First-principles data

* AmCl6Cs2Na elpasolite: r2SCAN+rVV10 effective valence band density of states (300 K) 1.1e+21 cm^-3, energy separation to the next valence band of the same spin 0.00 eV, ΔE to VB top of opposite spin 1.65 eV
* SnGeTe2 in R3m: r2SCAN+rVV10 shifted to the HSE06 gap n(0) 4.38, ε∞ 19.2, real refractive index (589 nm) 5.62, zero-frequency electronic birefringence Δn(0) 0.053, double refraction for 589 nm light 0.873, photon energy hν at the 1 per micron onset of direct absorption 1.33 eV